Compound & Space group & Case & Theory & Remark & Result \\
\hline
alpha-Al2O3 & R-3c & C on Al's site next to C on O's site, charge -3, atom: C with 1 C at 1.25 Å and 1 Al at 2.06 Å, part of the defect & r2SCAN ΔSCF & such values missed their lab check & initial-state part of the C 1s shift (relative to C on Al's site at charge +1) -9.18 eV \\
α-cristobalite SiO₂(101) with 4.9 Q³ silanols/nm² & - & C atom (in a molecule with no bond to the surface; bonded to 2 O and C) of intact adsorbed acetic acid, θ = 0.61 nm⁻² & r2SCAN ΔSCF on r2SCAN+rVV10 geometries & not checked against measurements & initial-state part of the C 1s shift (relative to C bonded to 2 O and C in gaseous AcOH) 1.04 eV \\
0.25 ML O(hcp)/Ru(0001)-(2×2) & - & C atom (in C14H17Ru; bonded to 3 C and Ru; one of 2 alike) of the adsorbed product of the step Ru(EtCp)2 → C14H17Ru* + H* (Ru(EtCp)2 dissociates at a C-H bond of an ethyl's CH3), θ = 0.99 nm⁻² & r2SCAN ΔSCF on r2SCAN+rVV10 geometries & not checked against measurements; the product may have lower forms & initial-state part of the C 1s shift (relative to C bonded to 3 C and Ru in gaseous Ru(EtCp)2, after adding the adsorbate-free surface's work function) 1.41 eV \\
clean (100) facet of the cubic polymorph of TaN (distorted structure) & - & C atom (bonded to 3 H and C) of intact adsorbed EtSH, θ = 0.65 nm⁻² & r2SCAN ΔSCF on r2SCAN+rVV10 geometries & not checked against measurements; the thin slab distorts; the surface is metastable, as it has a lower form; the slab is probably too thin, so it may be 0.4 eV off & initial-state part of the C 1s shift (relative to C bonded to 3 H and C in gaseous EtSH, after adding the adsorbate-free surface's work function) 0.78 eV \\
bare NiSi(010), in the setting Pnma, whose b is the shortest axis & - & C atom (bonded to 3 H and N; one of 3 alike) of intact adsorbed AlH3(NMe3), coverage 0.89 per nm² & r2SCAN ΔSCF on r2SCAN+rVV10 geometries & not checked against measurements; the thin slab distorts; the surface is metastable, as it has a lower form; at best metastable, as a reacted form is lower & initial-state part of the C 1s shift (relative to C bonded to 3 H and N in gaseous AlH3(NMe3), after adding the adsorbate-free surface's work function) 1.78 eV \\
fully oxygen-covered TiN(111), with the O adatoms extending the N sublattice and a third of them carrying H & - & C atom (in a molecule with no bond to the surface; bonded to 3 H and N; one of 3 alike) of intact adsorbed NMe3, θ = 1.08 nm⁻² & r2SCAN ΔSCF on r2SCAN+rVV10 geometries & not checked against measurements; an idealized termination & initial-state part of the C 1s shift (relative to C bonded to 3 H and N in gaseous NMe3, after adding the adsorbate-free surface's work function) 1.54 eV \\
pristine iridium (111) substrate & - & C atom (in C14H17Ru; bonded to 3 H and C; 4.9 Å above the adsorbate-free surface's top heavy atom) of reacted Ru(EtCp)2 (split into C14H17Ru (on Ir) and H (on Ir)), θ = 0.98 nm⁻² & r2SCAN ΔSCF on r2SCAN+rVV10 geometries & not checked against measurements; other products may be lower & initial-state part of the C 1s shift (relative to C bonded to 3 H and C in gaseous Ru(EtCp)2, after adding the adsorbate-free surface's work function) 1.96 eV \\
unfunctionalized (0001) face of hexagonal La₂O₃ & - & C atom (in C2H6N; bonded to 3 H and N, and to La of the surface) of the adsorbed product of the step SiMe3(NMe2) → SiMe3* + NMe2*, θ = 0.83 nm⁻² & r2SCAN ΔSCF on r2SCAN+rVV10 geometries & not checked against measurements; the product may have lower forms & initial-state part of the C 1s shift (relative to C bonded to 3 H and N in gaseous SiMe3(NMe2)) 0.62 eV \\
bare Mo(110) & - & C atom (in C8H13Pt; bonded to 3 H and Pt) of the adsorbed product of the step Pt(MeCp)Me3 → Pt(MeCp)Me2* + Me*, coverage 0.89 per nm² & r2SCAN ΔSCF on r2SCAN+rVV10 geometries & not checked against measurements; the product may have lower forms & initial-state part of the C 1s shift (relative to C bonded to 3 H and Pt in gaseous Pt(MeCp)Me3, after adding the adsorbate-free surface's work function) 0.83 eV \\
pristine rhodium (111) substrate & - & C atom (in C8H10O2Ru; bonded to 3 C and Ru; one of 2 alike) of the adsorbed product of the step Ru(dmbd)(CO)3 → Ru(dmbd)(CO)2* + CO* (dmbd = 2,3-dimethylbutadiene), θ = 1.01 nm⁻² & r2SCAN ΔSCF on r2SCAN+rVV10 geometries & not checked against measurements; the product may have lower forms & initial-state part of the C 1s shift (relative to C bonded to 3 C and Ru in gaseous Ru(dmbd)(CO)3, after adding the adsorbate-free surface's work function) 0.49 eV \\
clean NiAl(110) & - & C atom (bonded to 3 H and C) of intact adsorbed EtCOOH, θ = 1.08 nm⁻² & r2SCAN ΔSCF on r2SCAN+rVV10 geometries & not checked against measurements & initial-state part of the C 1s shift (relative to C bonded to 3 H and C in gaseous EtCOOH, after adding the adsorbate-free surface's work function) 1.21 eV \\
hydroxylated monoclinic HfO₂(-111) surface (2.3 terminal OH/nm², 2.3 bridging OH/nm²) & - & C atom (in C2F3O2; bonded to 2 O and C) of reacted CF3COOH (split into C2F3O2 (on Hf) and H (on O)), θ = 0.76 nm⁻² & r2SCAN ΔSCF on r2SCAN+rVV10 geometries & not checked against measurements; other products may be lower & initial-state part of the C 1s shift (relative to C bonded to 2 O and C in gaseous CF3COOH) -0.09 eV \\
hydroxylated monoclinic ZrO₂(-111) surface (4.5 bridging OH/nm²) & - & C atom (in C2H3O2; bonded to 2 O and C) of reacted acetic acid (split into C2H3O2 (on Zr) and H (on O)), θ = 0.75 nm⁻² & r2SCAN ΔSCF on r2SCAN+rVV10 geometries & not checked against measurements; other products may be lower & initial-state part of the C 1s shift (relative to C bonded to 2 O and C in gaseous AcOH) 0.06 eV \\